First-principles data

| crystal | space group | case | method | remark | result |
|---|---|---|---|---|---|
| C-type Y2O3 | - | Rh substitutional on Y (RhY), Wyckoff 8a site, 6-fold coordinated by O, mean neighbour distance 2.28 Å | r2SCAN | this charge state isn't settled | distance from the Rh atom to its nearest neighbour, O (charge -3) 2.04 Å; displacement of the Rh atom from the lattice site (charge -3) 1.25 Å; distance from the Rh atom to its nearest neighbour, O (charge -4) 2.08 Å; displacement of the Rh atom from the lattice site (charge -4) 1.37 Å |
| monoclinic HfO2 | P21/c | Rh on Hf's site | r2SCAN | this charge state isn't settled | distance from the Rh atom to its nearest neighbour, O (charge +3) 1.90 Å; displacement of the Rh atom from the lattice site (charge +3) 0.40 Å |
| B-Ta2O5 | - | Rh substitutional on Ta (RhTa) | HSE06 | this charge state isn't settled | distance from the Rh atom to its nearest neighbour, O (charge -3) 1.97 Å; displacement of the Rh atom from the lattice site (charge -3) 0.17 Å |